Simulation summary

compound, space group, case, lab value, functional, remark, result
(0 1 0) Cs₂BaI₄ surface, "C2/m, No. 12", 10.2-Å-thick slab, -, HSE06, -, calculated minimum direct band gap 4.458 eV
Ir16NiPt, C2/m, -, -, PBEsol, -, B_0 371 GPa
Ti₂W₅C₃N₄, "P3m1, No. 156", -, -, SevenNet-0 (machine-learned potential), -, elastic stiffness coefficient c44 37.23 GPa; Poisson's ratio (Voigt–Reuss–Hill average) 0.396
Sc₄ZrN₅, "Immm, No. 71", -, -, PBEsol, -, volume 11.2 Å^3/atom
chalcopyrite AgAlS₂, "I4̄2d, No. 122", -, band gap 3.13 eV (chalcopyrite), revPBE0, -, calculated largest energy gap near the Fermi level 4.011 eV; calculated energy gap between occupied and unoccupied states 4.011 eV
(0 1 0) Rb₂Cd₂OSe₂ surface, "C2/m, No. 12", 10.6-Å-thick slab, -, r2SCAN, -, calculated band gap 1.96 eV
CsPbTlBr6, P312, "(11-20) surface, 11.3 Å film", -, r2SCAN, -, average nearest-neighbor distance 2.832 angstrom; slab thickness between the outermost nuclei 11.13 angstrom; shortest interatomic distance 2.583 angstrom
InGaAl₂N₄, "Amm2, No. 38", "Va_Ga⁰, 32-atom supercell, referenced to the pure elements", -, PBEsol, -, defect formation enthalpy ΔH_f 7.25 eV
VHfNbC3, P3m1, "(11-20) surface, 9.4 Å film", -, r2SCAN+rVV10+SOC, -, work function Φ 3.71 eV
GaN, "P4₂/mnm, No. 136", "Va_N⁰, supercell size: 32 atoms, chemical potential limit: Ga-rich", -, r2SCAN+rVV10, -, defect formation enthalpy ΔH_f 3.05 eV
(0 0 1) ScFe₄Si₂ surface, "P4₂/mnm, No. 136", 9.3-Å-thick slab, -, HISS, doubtful, work function Φ 4.48 eV
HfGeO4, C2/c, -, -, M11, -, calculated largest energy gap near the Fermi level 11.99 eV; calculated energy gap between occupied and unoccupied states 11.99 eV
ordered W₀.₇₅Mo₀.₂₅, "C2/m, No. 12", "Ta_Mo, substituted fraction x = 1/8", -, HSE06, -, density of states within about 0.4 eV of the Fermi energy 0.347 states/eV per atom
IrAu₈, "I4/mmm, No. 139", -, -, PBEsol, -, E_form 0.15 eV/atom
(101̄0) Fe₃Al₂Ge surface, "P6₃/mmc, No. 194", 4.2-Å-thick slab, -, HSE06, -, calculated band gap 0.00 eV
ordered Hf₀.₆Ti₀.₄S₂, "C2/m, No. 12", "nanosheet, 2-layer", -, BEEF-vdW, -, electron affinity χ 5.91 eV
Sc₂Zr₂SeS₅, "Pm, No. 6", -, -, HSE06, -, density of states within about 0.4 eV of the Fermi energy 0.211 states/eV per atom; enthalpy of mixing ΔH_mix from the P6̄c2 end members ScZrSe₃ and ScZrS₃ 2.799 meV per atom
TiCu2Al, Fm-3m, "V substituting for Ti, 12.5% V", -, PBEsol, -, density of states within about 0.4 eV of the Fermi energy 0.523 states/eV per atom; spin polarization around the Fermi energy 11.96 %; M_tot per cell 1.021 μ_B; maximum spin magnetic moment on a single atom 1.044 μ_B
(112̄0) WCo surface, "R3̄m, No. 166", 6.7-Å-thick slab, -, CHGNet 0.3.0 (machine-learned potential), -, surface energy per unit area 2.17 J m⁻²
scheelite-type ScVO₄, -, "Pt_V, substituted fraction x = 1/4", -, PBEsol, -, substitution energy E_sub 8.29 eV
CdGa₄Sb₄Se, "Cm, No. 8", "Sn_Sb (site 2 of 4), substituted fraction x = 1/12", -, PET-OMat-S (machine-learned potential), -, substitution energy E_sub 0.55 eV
Ca4RuO6, R-3c, -, -, r2SCAN, doubtful: the gap is so narrow that the bands may be crossed or inverted, calculated band gap 0.10 eV
Zr₂CrN₃, "Immm, No. 71", -, -, r2SCAN+rVV10, doubtful: it includes the strain energy of another functional's geometry, E_form -1.58 eV/atom
beta-LaS₂, -, -, -, HISS, -, calculated minimum direct band gap 2.245 eV